NpPuO6Br2 (space group C2/m) by r²SCAN → volume 21 Å3/atom
Al3La2Ge2 (space group C2/m) by r²SCAN → volume 22 Å3/atom
K6H5Cl (space group C2/m) by r²SCAN → volume 24 Å3/atom
AuYCa2 (space group P4mm) by r²SCAN → volume 32 Å3/atom
La8CoPd2 (space group C2/m) by r²SCAN → volume 32 Å3/atom
PbRu2Ce2 (space group Cmmm) by r²SCAN → volume 22 Å3/atom
AsSeCl (space group P3m1) by r2SCAN+rVV10 → volume 24 Å3/atom
AlPd4Y (space group Cmmm) by r²SCAN → volume 17 Å3/atom
Al8Cr4Dy (space group I4/mmm) by r²SCAN → volume 16 Å3/atom
C20H16Cl4 (space group P-1) by r2SCAN+rVV10 → volume 10 Å3/atom
ZnPt2Mg2Si (space group Ibam) by r²SCAN → volume 17 Å3/atom
Ga2Cu5Y (space group Immm) by r²SCAN → volume 15 Å3/atom
Rb2BO2(OH) (space group Pnma) by r²SCAN → volume 16 Å3/atom
Ti6Co2Pt (space group Immm) by r²SCAN → volume 15 Å3/atom
Ni2BaSb2 (space group I4/mmm) by r²SCAN → volume 23 Å3/atom
CrTiB (space group C2/m) by r²SCAN → volume 11 Å3/atom
HgTbCsSe3 (space group Cmcm) by r2SCAN+rVV10 → volume 31 Å3/atom
CeNiB4 (space group I4/mmm) by r²SCAN → volume 10 Å3/atom
MgCoIn4 (space group I4/mcm) by r²SCAN → volume 21 Å3/atom
La8Ag2Au (space group C2/m) by r²SCAN → volume 32 Å3/atom
Pa2O4S (space group R-3m) by r²SCAN → volume 14 Å3/atom
Al2AuPtLa (space group P4/nmm) by r²SCAN → volume 20 Å3/atom
Nb8Zn (space group I4/mmm) by r²SCAN → volume 18 Å3/atom
Cu2Sc2P3 (space group C2/m) by r²SCAN → volume 16 Å3/atom